First-principles data

2H polytype of WS2 (P63/mmc) with vanadium replacing 12.5% of the tungsten (2.3×10²¹ dopant atoms per cm³), bulk layered structure, periodically repeated neutral impurities, r2SCAN+rVV10 lattice of the pure host, spin-orbit coupling not included
functional: LAK on r2SCAN+rVV10 geometries
remark: the same calculation in HSE06 missed its lab check
optical effective mass m*_opt (undoped host, rigid bands, same hole concentration): 0.848 m_e
unscreened intraband plasma energy ħω_p of the dopant-free host with the Fermi level rigidly shifted to the same hole density: 1.93 eV